Calculated properties

[RPBE-D3//r²SCAN+rVV10] SiH2Cl2/anatase-TiO2(101), clean surface, coverage 0.86 per nm², reacted: split into SiH2Cl (on O and Ti) and Cl (on Ti), 1 Si-Cl bond opened (remark: not checked against measurements; other products may be lower): reactive adsorption energy relative to the gas-phase molecule (negative = exothermic) = -1.10 eV
[r²SCAN+rVV10] pseudomorphic Hf/ZrN(100) with a clean substrate surface, film thickness of 3 monolayers: workfunction = 4.17 eV, min. distance, first deposited layer to substrate nitrogen atoms = 2.22 Å, first-layer Bader charge per atom = 0.23 e, magnitude of the topmost atomic layer's Hirshfeld magnetic moment per atom (spin only) = 0.56 μB, d-band center of the top layer relative to the Fermi level = 1.74 eV
[LAK] intermetallic CsHg2 (#74), structure optimized with r2SCAN, axes chosen so that c > b > a: Sharvin conductance per unit area through the (001) plane = 0.242 ×10¹⁵ S/m², Sharvin conductance per unit area through the (100) plane = 0.309 ×10¹⁵ S/m², Sharvin conductance per unit area through the (010) plane = 0.249 ×10¹⁵ S/m², Sharvin conductance per unit area through the (110) plane = 0.296 ×10¹⁵ S/m², Sharvin conductance per unit area through the (101) plane = 0.278 ×10¹⁵ S/m², Sharvin conductance per unit area through the (011) plane = 0.249 ×10¹⁵ S/m²
[scalar-relativistic r²SCAN] an isolated pair of neutral Li and Ba atoms, lowest electronic state found: HOMO eigenvalue at an interatomic distance of 0.35 Å = -2.36 eV, HOMO eigenvalue at an interatomic distance of 0.4 Å = -1.54 eV, HOMO eigenvalue at an interatomic distance of 0.45 Å = -2.91 eV, HOMO eigenvalue at an interatomic distance of 0.5 Å = -2.49 eV, HOMO eigenvalue at an interatomic distance of 0.6 Å = -2.91 eV, HOMO eigenvalue at an interatomic distance of 0.7 Å = -2.97 eV
[rev-vdW-DF2] Cu in place of one Ir atom 4.4 Å below the Al/Ir-terminated IrAl(110) surface (remark: this method missed its lab check on pure metals): E_sub (Cu replacing Ir, solid Cu and Ir as references) = 1.50 eV
[r²SCAN + a Boltzmann size-effect model] NiAs-type CuSn (#194), single-crystalline, (10-11) top surface, in-plane current with I ⟂ [-12-10], specularity parameter p = 0 at all surfaces (remark: not checked against measurements; its bulk resistivity comes from a calculation that missed its lab check): resistivity at 295 K for a film thickness of 5 nm = 15.5 μΩ-cm, resistivity at 295 K for a film thickness of 10 nm = 10.9 μΩ-cm, resistivity at 295 K for a film thickness of 20 nm = 8.53 μΩ-cm
[r²SCAN+rVV10] hydroxylated m-ZrO2(-111) with 4.5 bridging OH/nm², band of the symmetric C-H stretch of CH3 bonded to Si (3 modes per cell) at the reacting site after the step O-H* + SiMe3(NMe2) → O-SiMe3* + HNMe2, computational cell 1.3 nm² in area (remark: the product may have lower forms): mean length of the bonds involved in the stretch = 1.095 Å, longitudinal Cartesian force constant between the bonded atoms = 29.8 eV/Å²
[B3LYP-D4/C-PCM] first transition state in the aqueous cleavage of the Ge-O bond of GeH2(SiH3)-OH (a cluster model of SiGe) by acid hydrolysis with H3O⁺, 3 further explicit waters, etchant at 1 mol/L, associative path; at this point: Ge-O forms and H transfer: germanium–oxygen separation along the bond to the leaving group = 1.905 Å, magnitude of the imaginary vibrational frequency = 222 cm⁻¹, forming Ge–O bond distance = 2.831 Å, angle between the forming bond and the leaving-group bond = 166 degrees
[LDA] 3-layer stack of GaSe in AbbA CaaC AccA stacking, site order: bottom to top, uppercase = anion (remark: not checked against measurements): separation of the closest atomic planes of layers 1 and 2 (numbered bottom to top) = 3.096 Å, separation of the closest atomic planes of layers 2 and 3 (numbered bottom to top) = 3.144 Å
[r2SCAN] wurtzite AlN alloyed with Er at 4.17% of the cation sites, stress-free, Al46Er2N48 SQS supercell, one configuration: ε⊥^S (static, E ⊥ c) = 8.07, static relative permittivity εr along c at constant strain = 9.58
[r2SCAN] NiSi (Pnma), free-standing 1.11 nm thick (001) film, 16 atomic layers, both faces Si-terminated and cut 0.59 Å above the next Ni layer, 300 K, current along [010], by projection on atomic spheres: relative contribution of atomic layer 13 from the top (silicon) to the ballistic conductance = 2.1 %, relative contribution of atomic layer 14 from the top (nickel) to the ballistic conductance = 10.4 %, relative contribution of atomic layer 15 from the top (nickel) to the ballistic conductance = 12.2 %, relative contribution of atomic layer 16 from the top (silicon) to the ballistic conductance = 4.9 %
[HSE06-D3(BJ)//r²SCAN+rVV10] hydroxylated monoclinic HfO2(-111) with 2.3 terminal and 2.3 bridging OH/nm², reaction O-H* + SiMe3(OEt) → O-SiMe3* + EtOH (first ligand exchange), slab model with a 1.31 nm² lateral cell (remark: r2SCAN+rVV10 missed its lab check on barriers; a higher saddle may lie on the way; other bonds change too): forward barrier from an intermediate state = 0.81 eV, ΔETS with reactants at infinite separation as reference = -0.69 eV, reverse reaction barrier measured from an intermediate = 0.79 eV, effective energy barrier including the desorption step (largest climb from any state to any later state) = 1.01 eV